First-principles data

crystal & symmetry & case & functional & vacuum work function [eV] \\
\hline
niobium oxide (NbO2) & P21/c, #14 & (011) facet & r²SCAN & 3.7 \\
(111) fluorite-type CuAl2 surface & - & - & r²SCAN & 4.4 \\
lithium telluride (LiTe3) & Im-3m, #229 & (310) facet & r²SCAN+rVV10 & 4.7 \\
Tm6BiO12 & R-3 & (21-31) surface & r²SCAN & 6.0 \\
Pt5Zn4Ga intermetallic & Pmmm, #47 & (501) facet & r²SCAN & 5.0 \\
TiTa2 & P-3m1 & (10-10) surface & r²SCAN+rVV10 & 4.2 \\
SrSeF & C2/m & (001) surface & r²SCAN+U & 6.6 \\
Sc3P2S & Immm & (130) surface & r²SCAN & 3.4 \\
CsPd2P2 & I4/mmm & (102) surface & r²SCAN & 3.9 \\
niobium copper silicide (NbCuSi) & Pnma, #62 & (013) facet & r²SCAN & 4.4 \\
cesium potassium arsenide (CsKAs) & R-3m, #166 & (0001) facet & r²SCAN+rVV10 & 1.7 \\
AgTe3 & R-3m & (10-11) surface & r²SCAN+rVV10 & 4.6 \\
gold oxide (AuO) & P42/mmc, #131 & (100) facet & r²SCAN & 5.9 \\
Ho6ReO12 & R-3 & (0001) surface & r²SCAN & 3.9 \\
lithium rhodium hydride (Li2Rh2H3) & Cmmm, #65 & (110) facet & r²SCAN & 4.4 \\
scandium titanium boride (ScTi2B6) & P6/mmm, #191 & (0001) facet & r²SCAN & 3.5 \\
ScRh2Ga9 intermetallic & I4/m, #87 & (114) facet & r²SCAN & 4.2 \\
CsAu2Cd2 intermetallic & I4/mmm, #139 & (114) facet & r²SCAN+rVV10 & 2.9 \\
FeZn3 intermetallic & P63/mmc, #194 & (21-30) facet & r²SCAN & 4.4 \\
Ta2OsAl3 & P63/mmc & (11-20) surface & PBEsol & 4.2 \\
TiV2C3 & Immm & (001) surface & r²SCAN & 4.0 \\
(110) antifluorite Be2Si surface & - & - & r²SCAN & 4.5 \\
zirconium molybdenum nitride (Zr2MoN2) & I4/mmm, #139 & (001) facet & PBEsol & 3.1 \\
hafnium antimonide (Hf2Sb3) & P4/nmm, #129 & (001) facet & r²SCAN+rVV10 & 4.9 \\
calcium lutetium tantalum nitride (CaLuTaN3) & C2/m, #12 & (131) facet & r²SCAN & 1.8 \\
KAu2Tl intermetallic & Pmma, #51 & (001) facet & r²SCAN & 2.7 \\
CaLaIn6 intermetallic & Fm-3m, #225 & (110) facet & r²SCAN & 3.7 \\
Zr2SiN4 & Fd-3m & (100) surface & r²SCAN & 4.7 \\
palladium cadmium silicide (Pd4CdSi3) & Pmn21, #31 & (110) facet & r²SCAN & 4.7 \\
Mg2Rh3Sb & R-3m & (01-12) surface & PBEsol & 4.3 \\
TiRu2O6 & P21212 & (130) surface & r²SCAN & 5.7 \\
(211) Li5SiSb4 surface & P4/m, #83 & - & r²SCAN & 3.9 \\